Calculated properties

Task: estimate the r²SCAN result for PbPdF4 (space group I4/mcm).
Answer: energy of formation -2.00 eV/atom

Task: estimate the r²SCAN result for La4Rh3 (space group I-43d).
Answer: energy of formation -0.74 eV/atom

Task: estimate the r²SCAN result for CaY3Te4 (space group #221).
Answer: energy of formation -1.61 eV/atom

Task: estimate the r²SCAN result for LiYZn2 (space group #225).
Answer: energy of formation -0.26 eV/atom

Task: estimate the rev-vdW-DF2 result for PbTeI6 (space group P312).
Answer: energy of formation -0.28 eV/atom

Q: What does r²SCAN+rVV10 give for V3Te4 (space group #12)?
A: The energy of formation is -0.60 eV/atom.

Q: What does r²SCAN give for CaGeN2 (space group #122)?
A: The energy of formation is -0.76 eV/atom.

Task: estimate the r²SCAN result for LiTlMg2Te3 (space group P3m1).
Answer: energy of formation -0.92 eV/atom

Q: What does r²SCAN give for HfNbMo4 (space group #216)?
A: The energy of formation is -0.06 eV/atom.

Q: What does r²SCAN+rVV10 give for KBH4 (potassium borohydride) (space group #156)?
A: The energy of formation is -0.43 eV/atom.
In experiments on KBH4 (cubic, Fm-3m), the formation enthalpy is -227 kJ/mol.

Q: What does r²SCAN give for BiNbO4 (space group I41/amd)?
A: The energy of formation is -2.17 eV/atom.

Task: estimate the GGA-PBEsol result for Ca2ThN4 (space group #12).
Answer: energy of formation -1.14 eV/atom

Task: estimate the r²SCAN result for BaAu2Sb2 (space group #129).
Answer: energy of formation -0.67 eV/atom

Q: What does r²SCAN+rVV10 give for Hg2GeSe4 (space group #31)?
A: The energy of formation is -0.27 eV/atom.

Task: estimate the HSE06+D3 result for LiOCN (space group R3m).
Answer: energy of formation -1.03 eV/atom

Task: estimate the GGA-PBEsol result for Zr3Zn (space group #123).
Answer: energy of formation -0.13 eV/atom

Q: What does r²SCAN give for Ca2NI (space group #194)?
A: The energy of formation is -1.38 eV/atom.

Q: What does r²SCAN+rVV10 give for La2AsO4(N3) (space group #2)?
A: The energy of formation is -2.06 eV/atom.

Q: What does HSE06 give for NaScTi2O6 (space group #11)?
A: The energy of formation is -3.13 eV/atom.

Q: What does r²SCAN+rVV10 give for Rb3SeS2 (space group #189)?
A: The energy of formation is -1.10 eV/atom.

Q: What does r²SCAN give for Li3CdZn2Sb3 (space group #44)?
A: The energy of formation is -0.46 eV/atom.

Task: estimate the r²SCAN+D4 result for Sc2Br3Cl3 (space group #146).
Answer: energy of formation -2.23 eV/atom

Task: estimate the r²SCAN result for CaGeTe2 (space group #166) (no spin).
Answer: energy of formation -0.89 eV/atom

Task: estimate the r²SCAN+rVV10 result for TlBiSCl2 (space group Pnma).
Answer: energy of formation -0.99 eV/atom